First-principles data

* HfSiO4 (I41/amd), P on Si's site next to a vacancy of O, charge 0, spin 1/2, about Cs symmetry, nucleus: O with 1 Si at 1.63 Å and 2 Hf at 2.13 to 2.26 Å, 5.68 Å from the atom with the most spin: PBEsol on HSE06 geometries (remark: this charge is never the stable one) ¹⁷O isotropic hyperfine coupling constant -21.9 MHz, axial component of the ¹⁷O hyperfine tensor, (A∥ − A$_{iso}$)/2 -1.03 MHz, ¹⁷O C$_Q$ -2.76 MHz, spin-up minus spin-down electron count in the atom's Voronoi cell 0.011 electrons
* baddeleyite (ZrO$_2$), Y replacing Zr next to C replacing O (Y$_\text{Zr}$–C$_\text{O}$), charge +2, spin 1/2, on the O site with 3 Zr at a mean 2.09 Å, about C1 symmetry, nucleus: O with 1 C at 1.37 Å, 1 Zr at 2.15 Å and 1 Y at 2.30 Å, 1.37 Å from the atom with the most spin: r2SCAN on HSE06 geometries (remark: in a test radical the isotropic part was over 25% off the all-electron value) ¹⁷O isotropic hyperfine coupling constant -22.2 MHz, axial component of the ¹⁷O hyperfine tensor, (A∥ − A$_{iso}$)/2 -19.9 MHz